Simulation summary

compound	case	method	remark	result
clean amorphous InGaZnO4 surface	surface In atom (bonded to 4 O, and to O of the adsorbate; 1.2 Å below the adsorbate-free surface's top heavy atom) beside intact adsorbed RuO4, coverage 0.86 per nm²	PBEsol ΔSCF on r2SCAN+rVV10 geometries	its lab check passed, but had no case like this; one small patch, and a learned potential made the glass	In 3d5/2 relative binding energy (substrate line set to zero) 0.21 eV
bare (111) slab of bixbyite-phase In2O3	surface In atom (bonded to 5 O, and to O of the adsorbate; 1.2 Å below the adsorbate-free surface's top heavy atom; one of 2 alike) beside reacted acetic acid (split into C2H3O2 (on In) and H (on O)), coverage 0.56 per nm²	PBEsol ΔSCF on r2SCAN+rVV10 geometries	other products may be lower	In 3d5/2 relative binding energy (substrate line set to zero) 0.17 eV
α-cristobalite SiO2(101) with 4.9 single silanols per nm²	In atom (in C2H6InO3; bonded to 2 O and C, and to 2 O of the surface) of the adsorbed product of the step O-InMe2* + O3 → O-InMe(OOOMe)* (earlier: InMe3 binds at O-H and loses Me as CH4), coverage 0.61 per nm²	PBEsol ΔSCF on r2SCAN+rVV10 geometries	not checked against measurements; the product may have lower forms	In 3d5/2 CLS w.r.t. In bound to 3 C in gaseous Me3In 0.39 eV